We ran ωB97M-V/SMD//B3LYP-D4 with no outer waters on the aqueous species Ce(CH<sub>4</sub>N<sub>2</sub>O)(H<sub>2</sub>O)<sub>7</sub>³⁺ (dodecahedral, doublet, ligand bound by 1 carbonyl O; ligand, in any protonation state: urea) and found that its IAO net charge q(Ce) is 1.54 e, its intrinsic atomic orbital charge on the urea ligand is 0.25 e, its IAO charge per coordinated H2O (avg.) is 0.17 e, its q<sub>IAO</sub>(most positive H) is 0.433 e and its atomic spin population of cerium is 1.01.